Calculated properties

At the DFT (r2SCAN) level, 2H-gallium phosphide (-0.75% isotropic strain within the (10-10) plane) shows a strain energy per atom of 1.419 meV per atom and a mean in-plane normal stress in the tension-positive convention of -1.515 GPa.
According to PET-OMat-S+D3(BJ) (machine-learned potential), zirconium trisulfide (ZrS3) (P21/m, No. 11) (-3.6% isotropic strain within the (001) plane) has a strain energy per atom of 24.08 meV per atom and a mean in-plane normal stress in the tension-positive convention of -5.536 GPa.
At the SevenNet-l3i5 (machine-learned potential) level, the manganese aluminum germanide Mn2AlGe (I4mm, No. 107) (ε_[110] = -1%, uniaxial) shows a strain energy per atom of 0.720 meV per atom and a uniaxial stress (tension positive) of -1.643 GPa.
At the r2SCAN+rVV10 level, wurtzite silicon carbide (-0.75% isotropic strain within the (11-20) plane) shows a strain energy per atom of 2.183 meV per atom and a mean in-plane normal stress in the tension-positive convention of -4.472 GPa.
At the r2SCAN+rVV10 level, MgB2GeO6 (R-3, No. 148) (+4.5% isotropic strain within the (11-20) plane) shows a strain energy per atom of 35.00 meV per atom and a mean in-plane normal stress in the tension-positive convention of 13.10 GPa.
According to PET-OMat-S (machine-learned potential), Be3MgSeTe3 (R3m, No. 160) (ε_[0001] = -1.6%, uniaxial) has a strain energy per atom of 2.164 meV per atom and a uniaxial stress (tension positive) of -1.774 GPa.
At the DFT (PBEsol) level, Na3MoO3F3 (R3, No. 146) (-4.5% isotropic strain within the (0001) plane) shows a strain energy per atom of 17.46 meV per atom and a mean in-plane normal stress in the tension-positive convention of -4.829 GPa.
According to DFT (r2SCAN), Cd5Se3Te2 (Imm2, No. 44) (-1.6% isotropic strain within the (010) plane) has a strain energy per atom of 3.538 meV per atom and a mean in-plane normal stress in the tension-positive convention of -1.132 GPa.
At the DFT (PBEsol) level, ilmenite cadmium metastannate (ε_[11-20] = -0.75%, uniaxial) shows a strain energy per atom of 0.377 meV per atom and a uniaxial stress (tension positive) of -1.229 GPa.
According to PET-OMat-S+D3(BJ) (machine-learned potential), barium zirconate (BaZrO3) (I4/mcm, No. 140) (+3% isotropic strain within the (001) plane) has a strain energy per atom of 25.02 meV per atom and a mean in-plane normal stress in the tension-positive convention of 8.518 GPa.
According to r2SCAN+SOC, TaNi5 intermetallic (P-62m, No. 189) (ε_[0001] = -4.5%, uniaxial) has a strain energy per atom of 23.94 meV per atom and a uniaxial stress (tension positive) of -14.79 GPa.
According to GFN1-xTB (tight binding), zinc-blende SnGe (under biaxial strain of -2.25% in the (110) plane, other dimensions fixed) has a strain energy per atom of 13.20 meV per atom and a mean in-plane normal stress in the tension-positive convention of -3.527 GPa.
According to PET-OMAD-S (machine-learned potential), cubic diamond (carbon) (applied [001]–[110] shear of +1.12%) has a strain energy per atom of 1.141 meV per atom and a shear component of the stress tensor of 5.855 GPa.
At the DFT (r2SCAN) level, LiCuGa2Se4 (I-4) (+0.75% uniaxial strain along [110]) shows a strain energy per atom of 0.260 meV per atom and a uniaxial stress (tension positive) of 0.490 GPa.
At the r2SCAN+rVV10+SOC level, the sodium lithium rhodium chloride Na2LiRhCl6 (R3, No. 146) (uniaxial strain ∥ [0001]: +1.6%, transverse dimensions constant) shows a strain energy per atom of 0.441 meV per atom and a uniaxial stress (tension positive) of 0.378 GPa.
At the hybrid DFT (HSE06) level, Ag10PtAu intermetallic (Fmmm, No. 69) (+3% isotropic strain within the (100) plane) (remark: doubtful) shows a strain energy per atom of 15.10 meV per atom.